Simulation summary

r²SCAN+rVV10 run on bare Ru(0001), full inhibitor layer of 2,2,6,6-tetramethyl-3,5-heptanedione (enol) (bound by Hthd → C11H19O2* + ½ H2), 1.57 nm² cell, 1.9 molecules per nm² finished: maximum pinhole diameter after loss of the most weakly bound molecule = 4.9 Å, fraction of surface area covered by the molecules' vdW spheres = 0.95, largest opening diameter = 2.0 Å, mean height of the topmost atoms of the molecules above the surface = 5.8 Å
r²SCAN+rVV10 run on benzotriazole adsorbed on bare cubic TaN(100), distorted, molecular adsorption, coverage 0.65 nm⁻² (remark: this method missed its lab check; the thin slab distorts; the surface is metastable, as it has a lower form) finished: adsorption energy E_ads (negative = exothermic) = -2.67 eV